Simulation summary

| formula | system | theory | remark | mean length of the stretching bonds [Å] |
|---|---|---|---|---|
| hydroxylated m-HfO₂(1̄11) surface (OH coverage: 2.3 nm⁻² terminal, 2.3 nm⁻² bridging) | band of the symmetric Ru-C stretch of CH bonded to two C and Ru (mixed with the bend of OH bonded to Hf and Ru; one mode per cell) at the reacting site after the step O-H* + Ru(EtCp)(dmpd) → O-Ru(EtCp)* + Hdmpd (dmpd = 2,4-dimethylpentadienyl), in-plane cell area of 1.3 nm² | rev-vdW-DF2 | the product may have lower forms | 2.137 |